Calculated properties

formula & space group & case & method & remark & result \\
\hline
Σ15 (5-12)[11-2] symmetric tilt grain boundary in diamond-cubic C & - & - & DFT-r2SCAN & from thin grains and few k-points, so it can be tenths of an eV off; a lower structure may exist & computed band gap 4.45 eV \\
Si(100)-(2×1) surface with two H per dimer (one on each atom) versus an amorphous SiO$_{2}$ surface with 4.1 OH sites per nm² & - & initial uptake of (2,4-dimethylpentadienyl)(ethylcyclopentadienyl)ruthenium with no inhibitor, precursor at 10 Pa & transition-state theory on r2SCAN+rVV10 (no better than guessing on published processes) & this method missed its lab check on sticking probabilities; first steps on ideal surfaces, not a film's selectivity; one patch of a glass that a learned potential made; the slab has a lower form; this approach missed its lab check on selectivity; uptake on SiO2 is rough & log10 of the uptake rate on hydrogen-terminated silicon relative to SiO$_{2}$ at 250 °C -7.5; log10 of the uptake rate on hydrogen-terminated silicon relative to SiO$_{2}$ at 350 °C -7.2 \\
Ni-rich antiphase boundary on (1 1 1) with displacement vector 1/2[1 0 0] in fluorite NiSi2 & - & - & DFT-r2SCAN & not checked against measurements & areal energy of the APB, μ_Si equal to the energy per atom of elemental Si 1.520 J m⁻² \\
gaseous Ti(allyl)Cl3⁻ & - & doublet, anion of: (allyl)trichlorotitanium & ωB97X-D3(BJ) & - & shortest distance from the central titanium atom to a ligand carbon atom 2.292 angstrom; longest Ti–C distance from the central atom to a ligand 2.302 angstrom; shortest distance from the central titanium atom to a ligand chlorine atom 2.317 angstrom; longest Ti–Cl distance from the central atom to a ligand 2.334 angstrom; Cl-Ti-Cl bond angle (min.) 104 degrees; maximum Cl-Ti-Cl angle 108 degrees \\
a regular O atom near the interface of amorphous Al2O3 on bixbyite In2O3(001) & - & 5.1 Å into the amorphous Al2O3 from interface 2, total charge +1, reaction: O-H → H on another O, sought towards the channel's middle & DFT-r2SCAN & one path at one site in one model; the reactants have a lower arrangement; not checked against measurements & activation barrier in the forward direction 0.50 eV; energy difference between final and initial states, E$_{f}$ − E$_{i}$ 0.13 eV \\
wurtzite AlN & P6$_{3}$mc & B$_{\mathrm{N}}$ defect & DFT-r2SCAN & the spin is unsure & number of unpaired electrons (q = +4) 0.0; number of unpaired electrons (q = +3) 1; number of unpaired electrons (q = +2) 0.0; number of unpaired electrons (q = +1) 3; number of unpaired electrons (q = 0) 2; number of unpaired electrons (q = -1) 1 \\
InGaZnO$_{4}$ with an amorphous structure & - & In atom (neighbours O at 2.08, 2.18, 2.23, 2.28 and 2.33 Å; nearest metal Zn at 3.03 Å; 2.13 Å from the defect) with the most spin in its sphere at an O vacancy (charge +1; the missing O was bonded to 2 In and 2 Zn; nearest metals Zn at 1.9 Å, In at 2.1 Å, In at 2.4 Å, Ga at 3.0 Å and Zn at 3.4 Å) & LAK on r2SCAN geometries & not checked against measurements; a learned potential made the glass; it may ionize in a larger cell; the isotropic part lacks core polarization; this form is never the stable one in HSE06 & isotropic hyperfine constant A$_{iso}$ of ¹¹⁵In 1799 MHz; smallest-magnitude principal value of the ¹¹⁵In hyperfine tensor 1729 MHz; ¹¹⁵In A-tensor principal value (middle by absolute value) 1731 MHz; ¹¹⁵In hyperfine coupling tensor principal component (largest in magnitude) 1937 MHz \\
β-Si$_{3}$N$_{4}$(0001) surface terminated with 6.0 OH nm⁻² and 6.0 NH nm⁻² & - & Hf(NO3)4 adsorbed, 1.50 nm² cell, gas at 10 Pa & transition-state theory on rev-vdW-DF2//r2SCAN+rVV10 & not checked against measurements; includes a surface proton's move; the slab has a lower form & log10 of the equilibrium site occupancy (fraction of sites) by the intact molecule at 250 °C, neglecting reactions -2.0 \\
dissociative ionization of gas-phase CF$_{3}$OH by electron impact to give CF$_{2}$OH⁺ + F + 2e⁻ & - & parent molecule: trifluoromethanol & ωB97M-V//ωB97X-D3(BJ) & - & thermodynamic energy threshold E$_{thr}$ at 0 K 13.18 eV \\
the reaction C2H6* → C2H5* + H* on Al-terminated θ-CuAl2(001) & - & - & harmonic transition-state theory on r2SCAN+rVV10//rev-vdW-DF2 & the same calculation in rev-vdW-DF2 missed its lab check on barriers & log10 of the rate constant of the forward reaction in s⁻¹ at 200 °C -1.4; log10 of the rate constant of the forward reaction in s⁻¹ at 300 °C 0.8; log10 of the rate constant of the forward reaction in s⁻¹ at 400 °C 2.3; log10(k$_{rev}$/s⁻¹) at 300 °C, per site at unit coverages 4.2; log10 of the reactive sticking coefficient at 300 °C -11.2 \\
otherwise H-covered Si(001)-2×1 & - & band of the umbrella of SiH3 bonded to Ge (mixed with the umbrella of SiH3 bonded to Si; one mode per cell) at the reacting site after the step Si2H6(g) → SiH3* + SiH3* (at the two atoms of one dimer (bare Si and bare Ge)), 2.4 nm² cell & r2SCAN+rVV10 & the product may have lower forms & relative contribution of the named vibration to the band 75 % \\
BH$_{2}$Cl(ads) → BH$_{2}$(ads) + Cl(ads) on the Rh(211) surface & - & - & harmonic transition-state theory on rev-vdW-DF2 & this method missed its lab check on barriers & log10 of the rate constant of the forward reaction in s⁻¹ at 200 °C 10.3; log10 of the rate constant of the forward reaction in s⁻¹ at 300 °C 10.8; log10 of the rate constant of the forward reaction in s⁻¹ at 400 °C 11.1; log10(k$_{rev}$/s⁻¹) at 300 °C, per site at unit coverages 3.6; log10 of the reactive sticking coefficient at 300 °C 0.0 \\
amorphous-phase Si$_{2}$N$_{2}$O & - & reaction Si-O + H2O → Si-OH + H-O of one molecule with one Si-O bond, at one 1.64 Å bond picked as typical, with the attacked Si bonded to 1 O and 3 N, and the leaving O to 2 Si at an angle of 128° to the bond & r2SCAN+rVV10 & not checked against measurements; a learned potential made the glass & energy of the pre-reaction complex relative to the gas-phase molecule and the bare glass -0.21 eV \\
Ge-substituted AlN in the zinc blende structure, 6.25% of cation sites, charge-balanced by empty cation sites (2.08% of cation sites) & - & stress-free, one quasi-random Al44Ge3N48 cell & HSE06 on r2SCAN+rVV10 geometries & not checked against measurements & valence band offset relative to the wurtzite phase (anion-aligned) 0.14 eV; shift of the conduction band minimum from its wurtzite-phase value, referenced to the anions -0.96 eV \\
Ga$_{2}$O$_{3}$ with an amorphous structure & - & O atom (bonded to 3 Ga; 3.52 Å from the defect) (the lower in coupling of 2 such) at an O vacancy (charge +2; the missing O was bonded to 3 Ga; nearest metals Ga at 1.9 Å, Ga at 2.0 Å, Ga at 2.1 Å, Ga at 2.7 Å and Ga at 2.9 Å) & HSE06 on r2SCAN geometries & such values missed their lab check; a learned potential made the glass & electric quadrupole coupling constant C_Q of the O-17 nucleus 4.47 MHz \\
polar orthorhombic (Pca21) ZrO2 with Sn on 12.5% of the cation sites & - & stress-free, one quasi-random Zr28Sn4O64 cell & DFT (LDA) & not checked against measurements & VRH bulk modulus 201 GPa; modulus of rigidity (Hill average) 105 GPa \\
amorphous In-Zn-O with In:Zn = 1:2 & - & Zn atom (bonded to 4 O at 1.95 to 2.06 Å), defect-free, quenched sample 2 & r2SCAN with semicore states & such values missed their lab check; a learned potential made the glass & ⁶⁷Zn quadrupolar coupling constant C_Q 19.6 MHz \\
CF$_{2}$I$_{2}$⁻(g) → CFI$_{2}$(g) + F⁻(g) & - & - & ωB97M-V//ωB97X-D3(BJ) & not checked against measurements & dissociation energy (T = 0 K) 3.12 eV \\
4H-SiC & P63mc & interstitial Ti, net spin 2 μB at charge +2 and 3 μB at charge +1 & DFT-HSE06 & such barriers missed their lab check, and real ones can be far lower & classical electron capture barrier at charge +2 from the configuration coordinate diagram 0.85 eV; Marcus-theory energy barrier to electron capture, initial charge +2 0.60 eV; classical hole trapping barrier from configuration-coordinate potential energy curves, defect charge +1 before capture 1.61 eV; activation barrier for capture of a hole at charge +1, Marcus model 1.86 eV \\
gas-phase reaction PtCl2 → PtCl + Cl & - & - & CCSD(T)//PBE0-D3(BJ) & not checked against measurements; the program warned about an electronic state; spin-orbit coupling is treated only roughly & 298 K enthalpy of reaction 342.4 kJ/mol \\
amorphous In-Ga-Zn-O (In:Ga:Zn = 2:2:1) & - & Ga atom (bonded to 4 O; 2.17 Å from the defect) at interstitial H (charge +1; as a hydroxyl; nearest metals Ga at 2.2 Å, Ga at 2.5 Å, Ga at 2.7 Å, In at 2.8 Å and Ga at 3.3 Å) & DFT-r2SCAN & not checked against measurements; a learned potential made the glass; without the cell's charged background, about 0.2 eV higher per unit of positive charge; with the core hole its sign may differ & initial-state chemical shift of the Ga 1s binding energy from its mean in the defect-free film 0.03 eV; initial-state Ga 1s core-level binding energy shift relative to the same atom in the defect-free structure 0.44 eV \\
monoclinic ZrO$_{2}$ & P2$_{1}$/c & (Cl$_{\mathrm{O}}$ + O$_{\mathrm{i}}$) complex, charge +1, on the O site with 3 Zr at 2.05 to 2.16 Å, atom: Zr with 6 O at 2.03 to 2.32 Å and 1 Cl at 2.45 Å, 2.5 Å from the defect & r2SCAN ΔSCF & such values missed their lab check, which had only other elements & Zr 3d binding energy shift with respect to the pristine bulk 0.23 eV; Zr 3d BE shift due to initial-state effects, relative to the perfect lattice 0.31 eV; ΔE$_{B}$(Zr 3d) due to final-state effects (vs. the pristine host) -0.08 eV \\
amorphous WO3 with 4.1 OH per nm² (a model of tungsten's native oxide), carrying the product of Mo(CO)6 → Mo(CO)5* + CO & - & reaction Mo(CO)5* + H2 → Mo(CO)5(H2) (which leaves the surface), 1.46 nm² cell, gas at 10 Pa & transition-state theory on r2SCAN+rVV10 & not checked against measurements; one patch of a glass that a learned potential made; the precursor's own reaction is doubtful & log10 of the site-normalized net reaction rate in s⁻¹ at 150 °C, with competing channels neglected -2.6; log10 of the site-normalized net reaction rate in s⁻¹ at 250 °C, with competing channels neglected -1.4; log10 of the site-normalized net reaction rate in s⁻¹ at 350 °C, with competing channels neglected -0.5; log10 of the site-normalized net reaction rate in s⁻¹ at 450 °C, with competing channels neglected 0.1 \\
methylated amorphous SiO2 (a model of SiOCH), with 2.8 Si-CH3 and 1.4 OH per nm² & - & reaction O-[C3H9Si]* + AlEt3 → O-AlEt2* + [C3H9Si]Et (AlEt3 = triethylaluminium) at a full inhibitor layer of (dimethylamino)trimethylsilane (bound by SiMe3(NMe2) + H* → SiC3H9* + C2H7N; 0.7 per nm²), 1.45 nm² cell, gas at 10 Pa & transition-state theory on r2SCAN+rVV10 & not checked against measurements; one patch of a glass that a learned potential made; the slab may have a lower form; with estimated vibrations & log10(A / s⁻¹) for the reaction from the adsorbed state at 250 °C 11.1; common logarithm of the forward reaction rate coefficient (per second, from the adsorbed state) at 250 °C -5.0 \\
polar orthorhombic (Pca21) HfO2 with Al on 12.5% of the cation sites and compensating vacancies on 3.12% of the O sites & - & (001) film at 0% biaxial strain, one quasi-random Hf28Al4O62 cell & r2SCAN+rVV10 & a more distorted form of the stress-free polar phase is lower & ⟨Z*⟩ of Al 3.28 e; ⟨Z*⟩ of Hf 5.10 e; ⟨Z*⟩ of O -2.52 e \\
hcp Co & P6$_{3}$/mmc & interstitial He (He$_{\mathrm{i}}$) diffusion, path: the lowest for long-range travel & RPBE & a rival form or path lies close; this method missed its lab check & pressure derivative of the migration barrier, dE_m/dP 0.6 Å³; ∂E$_{m}$/∂ε$_{biax}$ in the (001) plane, tensile strain positive 37 meV/%; minimum strain derivative of the migration barrier over orientations, uniaxial stress along [100] (tensile strain positive) -3 meV/%; largest (most positive) strain coefficient of the migration energy among orientations, under uniaxial tension along [100] 17 meV/% \\
Fe$_{3}$Al$_{2}$Si$_{4}$ & Cmcm & r2SCAN structure, axes a < c < b & PBEsol + Boltzmann transport with a constant mean free path & not checked against measurements & transverse orbital magnetoresistance Δρ/ρ at Bλ = 100 T nm (averaged over three axes) 0.47 %; transverse orbital magnetoresistance Δρ/ρ at Bλ = 1000 T nm (averaged over three axes) 31 %; orbital LMR at B × MFP = 100 T nm (mean of three axes) 0.14 %; orbital LMR at B × MFP = 1000 T nm (mean of three axes) 4.0 % \\
Al-O bond-breaking reaction in wet etching of Al silicate by aqueous HBr (cluster model Al(OH)$_{2}$(H$_{2}$O)-OSi(OH)$_{3}$) & - & 3 further explicit waters, etchant at 1 mol/L, its parts already together, a path on which the metal first binds the new group & ωB97M-V/SMD//B3LYP-D4 & this method missed its lab check; the change with temperature is unreliable; the metal has fewer neighbors than in many solids, so may react far more easily than its film; the metal may hold too few waters; ωB97M-V's barriers on metals are below measured ones; forms with a further bridge, which can be much lower, were left out & free energy of activation ΔG$_{act}$ (80 °C, max. rise from reactants or any prior minimum) 60.5 kJ/mol; log10 of the Eyring rate constant per bond (s⁻¹) at 80 °C and 1 M preassociated etchant 3.9 \\
YRh$_{2}$Si & P6$_{3}$/mmc & r2SCAN structure & r2SCAN + SOC + Boltzmann transport with a constant mean free path & the same calculation in r2SCAN missed its lab check; a component's sign depends on the scattering that is assumed; so anisotropic that a polycrystal's value can lie far from the mean & ordinary Hall effect (OHE) coefficient in a weak a-axis magnetic field at 295 K (negative for electrons) 4.05 ×10⁻¹⁰ m³/C; ordinary weak-field Hall coefficient at 295 K with the field along the c axis (negative for electron-like carriers) 6.89 ×10⁻¹⁰ m³/C; low-field ordinary Hall constant at 295 K, averaged over field directions (positive if hole-like) 4.99 ×10⁻¹⁰ m³/C \\
gaseous BMe2(StBu) & - & name: (tert-butanethiolato)dimethylborane & ωB97X-D3(BJ) & - & Hirshfeld charge on B 0.12 e; Hirshfeld fragment charge per coordinated methyl group -0.06 e; Hirshfeld charge on the tert-butanethiolato ligand 0.00 e \\
CF$_{3}$⁻ + CHF$_{2}$ channel of dissociative attachment to C$_{2}$HF$_{5}$ in the gas phase & - & parent molecule: pentafluoroethane & ωB97M-V//ωB97X-D3(BJ) & not checked against measurements & thermodynamic energy threshold E$_{thr}$ at 0 K 2.30 eV \\
SiGe (F-43m) with 6.25% of the Si atoms replaced by P (1.5×10²¹ cm⁻³) & - & ordered alloy, periodic array of neutral dopants, at the undoped r2SCAN lattice, no spin-orbit coupling & LAK on r2SCAN geometries & not checked against measurements & L-valley energy relative to the conduction band minimum in the undoped host 0.450 eV; L-valley energy shift with respect to the CB edge due to doping -0.050 eV \\